Computed values

tetragonal LaNi$_2$Sb$_2$ (No. 139) | r2SCAN | density 8.04 g/cm³ | energy above competing phases 44 meV/atom | cohesive energy 4.34 eV/atom | states at Fermi level 0.40 per eV per atom